{"formula": "MgPb2SSe2", "sg": "Imm2", "case": "+1.5% strain applied along the [100] axis", "xc": "DFT-PBEsol", "remark": "without LO-TO splitting", "highest zone-center phonon frequency [cm⁻¹]": 211}